Computed values

Compound	System	Method	Remark	Molecular adsorption energy, E(surface + molecule) − E(surface) − E(molecule) [eV]
pristine Ru(0001)	tricarbonyl(2,3-dimethylbutadiene)ruthenium adsorbed on a full inhibitor layer of pyridine (bound by pyridine → pyridine*; 2.5 per nm²), less one molecule per cell,, 1.57 nm² surface unit cell	r2SCAN+rVV10	not checked against measurements	-3.84
amorphous SiO2 with 4.1 OH per nm²	TaCl5 adsorbed on a full inhibitor layer of (dimethylamino)trimethylsilane (bound by SiMe3(NMe2) + H* → SiC3H9* + C2H7N; 2.8 per nm²), less one molecule per cell,, 1.45 nm² cell	HSE06-D3(BJ)//r2SCAN+rVV10	not checked against measurements; one patch of a glass that a learned potential made; the slab has a lower form	-0.94
pristine Cu(111)	RuO4 adsorbed on a full inhibitor layer of butylamine (bound by BuNH2 → C4H10N* + ½ H2; 6.1 per nm²), less one molecule per cell,, 1.48 nm² surface unit cell	optB88-vdW//r2SCAN+rVV10	not checked against measurements	-2.87
bare TiN(100) slab	MoOCl4 adsorbed on a full inhibitor layer of aniline (bound by aniline → C6H6N* + ½ H2; 4.5 per nm²), 1.78 nm² surface unit cell	r2SCAN+rVV10	not checked against measurements; its electronic state is in doubt; the adsorbed precursor is ionized, so this holds only at about one per cell	-1.44
a-HfO$_{2}$ (6.7 OH/nm²)	bis(cyclopentadienyl)dimethylhafnium adsorbed on a full inhibitor layer of aniline (bound by aniline + OH* → C6H6N* + H2O; 4.2 per nm²), less one molecule per cell,, 1.19 nm² surface unit cell	ωB97M-V//r2SCAN+rVV10	not checked against measurements; one patch of a glass that a learned potential made	-0.92
amorphous Si3N4 with 4.3 NH2 and 4.3 NH per nm²	H2O adsorbed on a full inhibitor layer of benzotriazole (bound by benzotriazole + NH2* → C6H4N3* + NH3; 3.4 per nm²), 1.16 nm² cell	r2SCAN+rVV10	this method missed its lab check on layers' densities and losses; one patch of a glass that a learned potential made; the slab has a lower form	-0.65
amorphous Al2O3 with 7.2 F per nm²	tricarbonyl(trimethylenemethane)ruthenium adsorbed, 1.11 nm² cell	HSE06-D3(BJ)//r2SCAN+rVV10	not checked against measurements; one patch of a glass that a learned potential made; the slab has a lower form	-1.12
pristine W(110)	tricarbonyl(trimethylenemethane)ruthenium adsorbed on a full inhibitor layer of butylphosphonic acid (bound by BuPO3H2 → PC4H10O3* + ½ H2; 5.4 per nm²), 1.48 nm² surface unit cell	optB88-vdW//r2SCAN+rVV10	not checked against measurements	-0.60
amorphous TiO2 with 4.1 OH per nm²	tetrakis(dimethylamido)hafnium adsorbed on a full inhibitor layer of (dimethylamino)trimethylsilane (bound by SiMe3(NMe2) + H* → SiC3H9* + C2H7N; 3.4 per nm²), less one molecule per cell,, 1.46 nm² cell	r2SCAN+rVV10	not checked against measurements; one patch of a glass that a learned potential made	-0.96